Computed values

Crystal  Symmetry  System  Functional  Surface energy [J/m²]
La4Bi2S9  Pnma  (201) surface  r2SCAN+rVV10  0.82
BaTa₂O₆  Pbam, #55  (120) face  DFT-r2SCAN  0.98
CaAlGe₂  P3̄m1, #164  (101̄3) face  DFT-r2SCAN  0.78
Y₃Pt₂Ga₉  Immm, #71  (123) face  DFT-r2SCAN  1.17
HfB₁₂  Fm3̄m, #225  (211) face  r2SCAN+rVV10  3.23
Hf3ZrO  Cm  (001) surface  r2SCAN+rVV10  2.10
HfTaB2  Amm2  (015) surface  DFT-r2SCAN  3.15
Ba₃InN  C2/m, #12  (100) face  DFT-r2SCAN  0.33
BaCaSi  Pnma  (201) surface  DFT-r2SCAN  0.65
Nb₂FeB₂  P4/mbm, #127  (201) face  DFT-r2SCAN  3.01
Hf₃TaRu₄  Im3̄m, #229  (100) face  DFT-r2SCAN  2.63
Co₇Si₁₆Bi  Fm3̄m, #225  (111) face, no spin  DFT-r2SCAN  0.93